Crystal & Space group & Theory & Remark & Result \\
\hline
ThSmN$_{2}$ & R$\bar{3}$m, rhombohedral & r2SCAN & 4f moments left out & magnetization M 0.00 μ_B/atom \\
KAuTe2 & P4/mbm & r²SCAN+rVV10 & - & static dielectric constant ε$_{0}$ 11.9 \\
KCuZrSe3 & Cmcm & HSE06 & - & average volume per atom 24.6 Å³/atom \\
RhKCs$_{2}$Cl$_{6}$ & Fm$\bar{3}$m, cubic & r²SCAN+rVV10 & - & enthalpy of formation -1.82 eV atom⁻¹ \\
MgBa$_{2}$Si & P4/nmm, tetragonal & PBE & - & magnetization M 0.00 μ_B/atom \\
SnSb$_{2}$Te & R$\bar{3}$m, rhombohedral & r2SCAN & - & solar absorptivity of a planar surface 14 %; quasi-static Q$_{LSPR}$ (−ε$_{1}$/ε$_{2}$) at 633 nm 1.79; R at 633 nm 86 %; visible light transmission (VLT) at 10 nm film thickness 16 %; reflectance contrast between polarisations at 633 nm 0 points; mean interband contribution to Im ε between 800 and 2500 nm 144.5 \\
FePS & P2$_{1}$/c, monoclinic & HSE06 & - & calculated smallest direct gap 1.67 eV \\
PbIn$_{3}$Sr & I$\bar{4}$m2, tetragonal & PBEsol & - & average volume per atom 30.3 Å³/atom \\